Computed values

DFT-PBEsol gives CuScSeTe (R3m) a V/N of 26.2 Å³ per atom.
DFT-PBEsol gives Ir₃Rh₂ (I4/mmm) a density of states within about 0.2 eV of the Fermi energy of 1.058 states/eV per atom.
DFT-HSE06 predicts that Sc₂AuAl (P4/mmm) (on the lattice of Sc2AuIn) has a bulk modulus of 67 GPa.
DFT-r2SCAN gives V3Nb3Ge2Si (P-62m) (spins ferromagnetic) a magnetic moment of 0.43 μB/atom.
HISS predicts that UBi₂O₆ (P-3m1) (+1% biaxial strain in the (0001) plane) has a calculated bandgap energy of 3.31 eV.
MACE-MPA-0 (machine-learned potential) gives VFePd₄ (Cmmm) a Debye temperature derived from elastic moduli of 366.3 K.
MACE-MPA-0 (machine-learned potential) gives Mg₂Cd₂S₃Se (Pmm2) (remark: without LO-TO splitting) a maximum zone-center phonon frequency (no LO-TO splitting) of 309 cm-1.
OFR2 gives Zr₂CrWTa₄C₈ (P-1) (+3% biaxial strain in the (001) plane, other dimensions held) a magnetic moment of 0.14 μB/atom.
MACE-MPA-0 (machine-learned potential) gives CoAl₂ (Fm-3m) a lowest zone-centre optic mode frequency (negative when imaginary) of 225.2 cm-1.
PBEsol+DMFT predicts that RuAg₂CuO₄ (P2/m) has a calculated bandgap energy of 0.00 eV.
DFT-r2SCAN predicts that kyanite (Al₂SiO₅) (-1.2% biaxial strain in the (100) plane) has a CBM effective mass of 0.42 mₑ.
DFT-HSE06 predicts that PbMg₂Se₂Te (Immm) (+1.5% uniaxial strain along [001]) has a distance from magnesium to the furthest atom in its first coordination sphere of 3.052 Å and an avg. transverse strain εT of -0.367 %.
rev-vdW-DF2 predicts that PbFCl-type bismuth oxide bromide (-4.5% biaxial strain in the (001) plane, other dimensions held) has a calculated direct band gap of 2.787 eV. In the lab, unstrained BiOBr (P4/nmm) shows a smallest direct gap of 3.0 eV (293 K, optical absorption).
DFT-PBEsol predicts that IrCo₂NiGe₄ (Pm) has a ρ of 10.07 g/cm³, a nearest-neighbor distance averaged over all atoms of 2.361 Å, an a-axis lattice constant of 5.353 Å, a length of lattice vector b of 3.367 Å, a c-axis lattice parameter of 6.029 Å and a cell angle beta (conventional cell) of 90.05 °.
DFT-PBEsol gives TaCoAg (Cmcm) (+0.8% uniaxial strain along [010]) a V/N of 15.0 Å³ per atom.
PET-OMat-S (machine-learned potential) gives LiIBr₂ (R-3m) an E_f of -0.94 eV per atom.